r2SCAN+SOC run on MgLaY (space group I4mm) finished: E_f = -0.1 eV per atom
PBEsol run on K3InP2 (space group Ibam) finished: E_f = -0.4 eV per atom
SevenNet-0 (machine-learned potential) run on Au3InBi2 (space group I4/mmm, no. 139) finished: E_f = 0.0 eV per atom
HSE06 run on Zr3Cu (space group P4/mmm, no. 123) finished: E_f = -0.1 eV per atom
LDA run on Y6P3TeS2 (space group C2/m, no. 12) (remark: doubtful: it includes the strain energy of another functional's geometry) finished: E_f = -1.9 eV per atom
PBEsol run on InGa4AlNP5 (space group Cm, no. 8) finished: E_f = -0.4 eV per atom
PBEsol run on Sc3Zn2In (space group P4/mmm) finished: E_f = -0.4 eV per atom
SCAN run on Si5Sn (space group I-4m2) (remark: doubtful: it includes the strain energy of another functional's geometry) finished: E_f = 0.1 eV per atom
LDA run on Sc4Pt3 (space group R-3m, no. 166) (remark: doubtful: it includes the strain energy of another functional's geometry) finished: E_f = -1.1 eV per atom
PET-OMAD-S (machine-learned potential) run on KLuS2 (space group R-3m, no. 166) finished: E_f = -1.8 eV per atom
WC run on Zr2MnB4 (space group Immm, no. 71) (remark: doubtful: it includes the strain energy of another functional's geometry) finished: E_f = -0.5 eV per atom
PBEsol run on SbPO5 (space group P4/nmm) finished: E_f = -1.8 eV per atom
SOGGA11 run on In4GaBAs6 (space group C222, no. 21) (remark: doubtful: it includes the strain energy of another functional's geometry) finished: E_f = 0.0 eV per atom
PBEsol run on LaIrSn3 (space group I4mm) finished: E_f = -0.6 eV per atom
vdW-DF-cx run on TiNbRu4Rh2Al4 (space group C2/m, no. 12) (remark: doubtful: it includes the strain energy of another functional's geometry) finished: E_f = -0.7 eV per atom
SCAN run on Ca2OTe (space group P4/nmm, no. 129) (remark: doubtful: it includes the strain energy of another functional's geometry) finished: E_f = -2.5 eV per atom
mBEEF run on Pb5Si2C (space group P3m1) finished: E_f = 0.6 eV per atom
OFR2 run on Sr2CuGe (space group Amm2, no. 38) (remark: doubtful: it includes the strain energy of another functional's geometry) finished: E_f = -0.4 eV per atom
rSCAN run on Cu2Al2S2TeSe (space group P1, no. 1) (remark: doubtful: it includes the strain energy of another functional's geometry) finished: E_f = -0.8 eV per atom
RPA@r2SCAN run on CaMgS2 (space group P4/mmm, no. 123) (remark: doubtful: it includes the strain energy of another functional's geometry) finished: E_f = -2.1 eV per atom
r2SCAN+SOC run on In3AlP2N2 (space group Pmm2, no. 25) (remark: doubtful: it includes the strain energy of another functional's geometry) finished: E_f = -0.3 eV per atom
r2SCAN run on Zn5CdS2Se4 (space group P1, no. 1) finished: E_f = -0.9 eV per atom
rSCAN run on CaIr2SiP (space group I4mm, no. 107) finished: E_f = -1.0 eV per atom
LDA run on Ca2SnGeP4 (space group I-4, no. 82) finished: E_f = -0.5 eV per atom